HSE06 ΔSCF on r2SCAN geometries gives an O atom (neighbours Ga at 1.83 Å (which has 4 O), Zn at 2.05 Å (5 O), Zn at 2.20 Å (5 O), In at 2.27 Å (6 O); 3.55 Å from the defect) at an O vacancy (charge +2; the missing O was bonded to 1 In, 2 Ga and 1 Zn; nearest metals In at 2.4 Å, Ga at 2.5 Å, Zn at 2.5 Å, Ga at 2.7 Å and Ga at 3.3 Å) in InGaZnO$_{4}$ in a low-density amorphous state at 5.53 g/cm³ (remark: not checked against measurements; a learned potential made the glass; without the cell's charged background, about 0.2 eV higher per unit of positive charge) an O 1s binding energy relative to the average for oxygen in the defect-free film of 0.08 eV.